Computed values

HSE06-D3(BJ)//r2SCAN+rVV10 run on a-SiO₂ slab with 4.1 surface OH per nm², reaction O-[C3H9Si]* + Cu(dmap)2 → O-Cu(dmap)* + [C3H9Si]dmap (Cu(dmap)2 = bis(1-dimethylamino-2-propoxo)copper) at a full inhibitor layer of (dimethylamino)trimethylsilane (bound by SiMe3(NMe2) + H* → SiC3H9* + C2H7N; 2.8 per nm²), less one molecule per cell,, 1.45 nm² surface unit cell (remark: not checked against measurements; an unconfirmed saddle; one patch of a glass that a learned potential made; the slab has a lower form) finished: transition-state level, with the zero of energy at the separated reactants = 1.05 eV, activation barrier from the adsorbed state = 2.18 eV
r2SCAN+rVV10 run on bare Cu(111) slab, reaction Ru(PhEt)(Et-chd) → Ru(PhEt)* + Et-chd* (Ru(PhEt)(Et-chd) = (1-ethyl-1,4-cyclohexadiene)(ethylbenzene)ruthenium) at a full inhibitor layer of pyridine (bound by pyridine → C5H4N* + ½ H2; 4.7 per nm²), 1.48 nm² surface unit cell (remark: not checked against measurements; a surface atom is drawn up, over an unknown barrier; from a constrained structure, not a true saddle; its electronic state is in doubt) finished: transition-state level, with the zero of energy at the separated reactants = 3.47 eV, activation barrier from the adsorbed state = 4.19 eV, change in transition-state energy on inhibition, inhibited minus uninhibited, most favourable site on each surface = 3.75 eV
r2SCAN+rVV10 run on bare W(110) slab, reaction SiH2(NEt2)2 → SiH(NEt2)2* + H* (SiH2(NEt2)2 = bis(diethylamino)silane) at a full inhibitor layer of aniline (bound by aniline → C6H6N* + ½ H2; 2.7 per nm²), less one molecule per cell,, 1.48 nm² surface unit cell (remark: not checked against measurements; an unconfirmed saddle) finished: transition-state level, with the zero of energy at the separated reactants = -2.66 eV, change in transition-state energy on inhibition, inhibited minus uninhibited, most favourable site on each surface = 1.29 eV
rev-vdW-DF2//r2SCAN+rVV10 run on clean (100)-oriented TiN surface, reaction CCTBA → Co2(CO)6* + C6H10* (CCTBA = dicobalt hexacarbonyl tert-butylacetylene) at a full inhibitor layer of aniline (bound by aniline → C6H6N* + ½ H2; 4.5 per nm²), less one molecule per cell,, 1.78 nm² surface unit cell (remark: not checked against measurements; from a constrained structure, not a true saddle; its electronic state is in doubt; the inhibitors move aside, over an unknown barrier) finished: transition-state level, with the zero of energy at the separated reactants = 4.89 eV, activation barrier from the adsorbed state = 5.61 eV
ωB97M-V//r2SCAN+rVV10 run on hydroxylated monoclinic ZrO2(-111), with 4.5 bridging OH per nm², reaction Ru(acac)2(CO)2 → RuC12H14O6* (in which its C bonds to the surface's O; Ru(acac)2(CO)2 = bis(acetylacetonato)dicarbonylruthenium), 1.33 nm² cell (remark: r2SCAN+rVV10 missed its lab check on barriers; the saddle may be that of another motion) finished: transition-state level, with the zero of energy at the separated reactants = 0.51 eV
r2SCAN+rVV10 run on bare Mo(110), reaction Mo(CO)6 → Mo(CO)5* + CO* at a full inhibitor layer of N,N-dimethylaniline (bound by PhNMe2 → C8H10N* + ½ H2; 2.0 per nm²), less one molecule per cell,, 1.54 nm² cell (remark: not checked against measurements; an unconfirmed saddle) finished: transition-state level, with the zero of energy at the separated reactants = -5.32 eV, activation barrier from the adsorbed state = 0.22 eV, change in transition-state energy on inhibition, inhibited minus uninhibited, most favourable site on each surface = -0.01 eV
r2SCAN+rVV10 run on amorphous HfO2 with 6.7 OH per nm², reaction O-H* + HfCp(OMe)3 → O-Hf(C5H5)(OMe)2* + MeOH (HfCp(OMe)3 = (cyclopentadienyl)trimethoxohafnium) at a full inhibitor layer of aniline (bound by aniline + OH* → C6H6N* + H2O; 4.2 per nm²), less one molecule per cell,, 1.19 nm² cell (remark: not checked against measurements; one patch of a glass that a learned potential made; the top may be a constrained point on the way into the layer) finished: transition-state level, with the zero of energy at the separated reactants = -0.38 eV, change in transition-state energy on inhibition, inhibited minus uninhibited, most favourable site on each surface = 1.61 eV
RPBE//r2SCAN+rVV10 run on bare c-TaN(100) (distorted), reaction MoO2(acac)2 → C10H13MoO6* + H* (by C-H scission, on the surface's metal atoms; MoO2(acac)2 = bis(acetylacetonato)dioxomolybdenum), 1.54 nm² surface unit cell (remark: r2SCAN+rVV10 missed its lab check on barriers; a structure isn't fully relaxed; crowded by its periodic images; its electronic state is in doubt; other bonds change too; the ideal slab's distortion is peculiar to this cell) finished: transition-state level, with the zero of energy at the separated reactants = -3.19 eV